Simulation summary

At the r²SCAN molecular dynamics level, the recoil ejection of MoCl2 from the surface of initially clean Mo(110) surface with Cl at a coverage of 7.2 × 10¹⁴ cm⁻² (MoCl2 kicked as a unit along the outward surface normal, shared ligands included, bound by 10 Mo-Mo and 4 Cl-Mo bonds, Mo 1.90 Å below the topmost atom, 0.84 nm² supercell, T = 0 K, one 9.827 eV recoil trajectory) shows a force pulling the MoCl2 back (at 16.03 fs) of 4.21 eV/Å, a force pulling the MoCl2 back (at 32.97 fs) of 4.79 eV/Å, a force pulling the MoCl2 back (at 54.46 fs) of 2.74 eV/Å, a force pulling the MoCl2 back (at 79.67 fs) of 2.18 eV/Å, a force pulling the MoCl2 back (at 105.93 fs) of 2.02 eV/Å and a force pulling the MoCl2 back (at 146.12 fs) of 1.34 eV/Å.